1. Br31 Co1 Zr16 (R3m, no. 160): HSE06 computed band gap 0.99 eV
2. Co2 Ni1 Si1 (F4̄3m, no. 216): r²SCAN computed band gap 0.00 eV
3. In1 O6 Ta1 Zn2 (R3, no. 146): HSE06 computed band gap 4.64 eV
4. Bi2 Sr9 Te6 (P3̄1m, no. 162): HSE06 computed band gap 0.87 eV
5. CuHgBe2InTe5 (P1): HSE06 computed band gap 1.79 eV
6. Ca12 Na1 Sb1 Sn4 Te18 (Cm, no. 8): HSE06 computed band gap 0.49 eV
7. Sn5Se9 (R-3m): r2SCAN+rVV10 computed band gap 0.00 eV
8. Ag2CdSiSe3S (Cm): HSEsol computed band gap 1.44 eV
9. Ba1 O5 Si2 (Pnma, no. 62): HSE06 computed band gap 6.60 eV
10. SrBi7V8O32 (P1): HSE06 computed band gap 1.17 eV
11. As2 Ga2 O5 Sr3 Zn2 (I4/mmm, no. 139): r²SCAN computed band gap 0.00 eV
12. Ni2 O8 Si2 Ti1 (P1̄, no. 2): r2SCAN+U computed band gap 2.72 eV
13. InGa5O3N4 (P63/mmc): HSE06 computed band gap 2.21 eV
14. Cu6 K1 Ni30 Ta6 Te6 (Cmmm, no. 65): r2SCAN+rVV10 computed band gap 0.00 eV
15. Al2 Ge1 Ti1 (Pmma, no. 51): r²SCAN computed band gap 0.00 eV
16. Bi2 Nb4 O13 (Cmc2₁, no. 36): HSE06 computed band gap 3.46 eV
17. Gd1 Hg30 Na1 S24 Se8 (Cm, no. 8): HSE06 computed band gap 0.66 eV
18. Cu3 W7 Zr2 (P4/mmm, no. 123): r²SCAN computed band gap 0.00 eV
19. La3SnSb4S12 (P1): r2SCAN+rVV10 computed band gap 0.19 eV
20. Al1 Na3 Te3 (Pnma, no. 62): HSE06 computed band gap 1.89 eV
21. Hg2 Mg1 Se3 (Imm2, no. 44): HSE06 computed band gap 0.97 eV
22. Al3 Cu1 N5 P1 (C222₁, no. 20): DD-r2SCANH with spin-orbit coupling computed band gap 3.56 eV
23. Nb7 Ni1 S16 (P2/m, no. 10): HSE06 computed band gap 0.29 eV
24. Cs2SrTaO4F (Cmcm): DD-RSH-CAM with spin-orbit coupling computed band gap 7.93 eV